DFT results

Formula	Case	Theory	Remark	Result
isolated neutral Ba–Au diatomic system	putative electronic ground state	scalar-relativistic r²SCAN	-	gap from the lowest to the next electron configuration found with the atoms 0.4 Å apart 0.25 eV; gap from the lowest to the next electron configuration found with the atoms 0.45 Å apart 0.10 eV; gap from the lowest to the next electron configuration found with the atoms 0.6 Å apart 0.61 eV; gap from the lowest to the next electron configuration found with the atoms 0.7 Å apart 0.26 eV; gap from the lowest to the next electron configuration found with the atoms 0.8 Å apart 0.17 eV; gap from the lowest to the next electron configuration found with the atoms 0.9 Å apart 0.15 eV
methylated amorphous SiO₂ with 2.8 × 10¹⁴ Si-CH₃/cm² and 1.4 × 10¹⁴ OH/cm² (SiOCH model)	reaction PhPO3H2 → C6H6O3P* + H* (by O-H scission, opening one of the surface's Si-O bonds; PhPO3H2 = phenylphosphonic acid), surface cell area 1.45 nm²	r²SCAN+rVV10	one patch of a glass that a learned potential made; the slab may have a lower form	H–O separation at the saddle point for the bond that forms 1.00 angstrom; O–Si separation at the saddle point for the bond that forms 1.75 angstrom; O–H separation at the saddle point for the bond that breaks 1.68 angstrom; O–Si separation at the saddle point for the bond that breaks 2.20 angstrom; lower limit of the transition-state imaginary frequency 106 1/cm
ionizing electron–IrH(PF₃)₃ collision producing IrH(PF₃)₂ + PF₃⁺ + 2e in the gas phase	-	ωB97M-V//ωB97X-D3(BJ)	not checked against measurements	E_th (thermochemical, 0 K) 13.55 eV
scission of SiF₃I* into SiF₃* and I* on the (011) face of PtSi terminated by Si (axes b < a < c)	-	r²SCAN+rVV10//rev-vdW-DF2	the same calculation in rev-vdW-DF2 missed its lab check	E_TS − E_IS, with the adsorbed reactant as initial state 0.32 eV; E_TS − E(gas-phase reactant) -0.08 eV
amorphous Al₂O₃ with 7.2 OH per 100 Å² of surface	(benzene)(1,3-cyclohexadiene)ruthenium adsorbed, surface cell area 1.11 nm²	transition-state theory on r²SCAN+rVV10	not checked against measurements; includes a surface proton's move; one patch of a glass that a learned potential made; the slab has a lower form	Arrhenius activation energy of molecular desorption at 250 °C 0.86 eV; log10 of the pre-exponential for desorption of the adsorbed molecule without reaction, in s⁻¹, at 250 °C 17.5; log10[k_des,mol (s⁻¹)] at 150 °C 7.3; log10[k_des,mol (s⁻¹)] at 250 °C 9.3; log10[k_des,mol (s⁻¹)] at 350 °C 10.6; log10[k_des,mol (s⁻¹)] at 450 °C 11.5
(Zn, Mo)-codoped w-AlN with Zn on 37.5% and Mo on 12.5% of cation sites	zero stress, one Al₂₄Zn₁₈Mo₆N₄₈ special quasirandom structure (SQS)	r²SCAN+rVV10	not checked against measurements; only r2SCAN+rVV10 found the lowest electronic state; an electronic state is unsure	lattice constant a 3.201 angstrom; c 5.101 angstrom
the product complex of the gas-phase ligand exchange Rh(hfac)(CO)2 + Al(CH3)3 → Rh(CH3)(CO)2 + Al(hfac)(CH3)2	singlet; hfac: hexafluoroacetylacetonate	r²SCAN-D4//ωB97X-D3(BJ)	not checked against measurements	298 K enthalpy referenced to the isolated reactants -161.0 kJ/mol
Langmuir–Hinshelwood step Ti(C₂H₅)(CH₃)Cl₂* + H* → Ti(CH₃)Cl₂* + C₂H₆* on the Al-terminated (110) face of γ-TiAl	-	RPBE//rev-vdW-DF2	a much lower path may exist	activation energy E_a (reference: reactants adsorbed separately) 1.17 eV
the reaction NCCN* → 2 CN* on Rh(211)	-	rev-vdW-DF2	this method missed its lab check	E_TS − E_IS, with the adsorbed reactant as initial state 0.24 eV
Si₂Cl₆ adsorbed on amorphous Si₃N₄ with 4.3 NH₂ and 4.3 NH per nm²	adsorbed without dissociation, 0.86/nm²	rev-vdW-DF2//r²SCAN+rVV10	not checked against measurements; one small patch, and a learned potential made the glass; the surface is metastable, as it has a lower form	adsorbate binding energy E_b (more negative = stronger binding) -0.94 eV
gas-phase dissociative ionization e⁻ + GeMeBr3 → GeBr3 + CH3⁺ + 2 e⁻	-	B2GP-PLYP-D3(BJ)//ωB97X-D3(BJ)	not checked against measurements	E_th (thermochemical, 0 K) 12.92 eV
free-standing ZrO₂ slab (parent phase: tetragonal P42/nmc, orientation: (100), cation layers: 8)	top and bottom surfaces each with 3 HCl added per 37 Å², Miller indices of the 3.6 × 3.6 × 5.2 Å cell	r²SCAN+rVV10	not checked against measurements; rough, as the bare film leaves this phase	mean HCl uptake energy per molecule, relative to the adsorbate-free film (negative if downhill) -1.487 eV
amorphous InGaZnO₄ quenched at 270 K/ps	O atom (bonded to 2 Ga and 1 Zn; to 3 Ga and 1 Zn without the defect; 2.01 Å from the defect) at an O vacancy (charge +2; the missing O was bonded to 1 In, 1 Ga and 2 Zn; nearest metals Ga at 2.2 Å, In at 2.4 Å, Zn at 2.7 Å, Zn at 2.9 Å and Ga at 3.3 Å)	DFT-r2SCAN	such values missed their lab check; a learned potential made the glass	¹⁷O quadrupole coupling C_Q (eQV_zz/h) 4.82 MHz; EFG asymmetry parameter η 0.26
substitutional W at the Co site 3.0 Å below the Co/Si-terminated CoSi(100) surface	-	rev-vdW-DF2	-	W z-coordinate relative to the top atoms of the clean slab (positive towards vacuum) -2.99 angstrom; W off-centering distance 0.07 angstrom; distance from the tungsten atom to its nearest silicon neighbor 2.39 angstrom; distance from the tungsten atom to its nearest cobalt neighbor 2.67 angstrom; QTAIM charge of W 0.07 e; maximum host-atom displacement Δr_max 0.21 angstrom
bare tungsten(110)	(cyclopentadienyl)tris(dimethylamido)hafnium adsorbed on a full inhibitor layer of 2,2,6,6-tetramethyl-3,5-heptanedione (enol) (bound by Hthd → C11H19O2* + ½ H2; 1.3 per nm²), surface cell area 1.48 nm²	rev-vdW-DF2//r²SCAN+rVV10	not checked against measurements	molecular ΔE_ads (negative for binding) -0.60 eV
the gas-phase reaction cyclo[CHCHCHCHCHCHCHCH] → cyclo[CCHCHCCHCHCHCH] + H2	-	RPBE//PBE0-D3(BJ)	the same calculation in ωB97M-V missed its lab check on main-group barriers	single-step activation enthalpy at 298 K 424.6 kJ/mol